RS-DDH run on RuAsTe (P2_1/c), applied [100]–[010] shear of +1.8% finished: calculated band gap = 1.32 eV
WC run on W2VTa3C3 (P3m1) finished: calculated band gap = 0.00 eV
M06-SX run on CsRbNa2S2 (P4mm) finished: calculated band gap = 3.26 eV
HSE06 run on Li6S2Se (I4/mmm), biaxially strained by -1.5% in the (001) plane finished: calculated band gap = 4.00 eV